DFT results

When SnS2 [R-3m] is calculated with a thermal average over PBEsol's bands (fitted to HSE06's), the HSE06 conductivity effective mass of electrons is 0.408 mₑ.

When BaAs2O6 [P-31m] is calculated with a thermal average over PBEsol's bands (fitted to HSE06's), the HSE06 conductivity effective mass of electrons is 0.477 mₑ.

We ran a thermal average over PBEsol's bands (fitted to HSE06's) on K₂NaAs [P6₃/mmc, no. 194] and found that its HSE06 conductivity effective mass of electrons is 0.159 mₑ.

We ran a thermal average over PBEsol's bands (fitted to HSE06's, with spin-orbit coupling) on Ag2Ga2SeS3 [C2] and found that its HSE06 conductivity effective mass of electrons is 0.186 mₑ and its hole transport effective mass m*σ from HSE06 bands is 0.808 mₑ.

When Ag2GaAlS4 [I-4] is calculated with a thermal average over PBEsol's bands (fitted to HSE06's), the HSE06 conductivity effective mass of electrons is 0.232 mₑ.

We ran a thermal average over PBEsol's bands (fitted to HSE06's) on spinel MgSc₂Se₄ [Fd3̄m, no. 227] and found that its HSE06 conductivity effective mass of electrons is 0.489 mₑ.

We ran a thermal average over PBEsol's bands (fitted to HSE06's) on Ba₂Sc₂O₅ [Pbam, no. 55] and found that its HSE06 conductivity effective mass of electrons is 1.090 mₑ.

When NaCd2InTe4 [I-42m] is calculated with a thermal average over PBEsol's bands (fitted to HSE06's, with spin-orbit coupling), the HSE06 conductivity effective mass of electrons is 0.149 mₑ.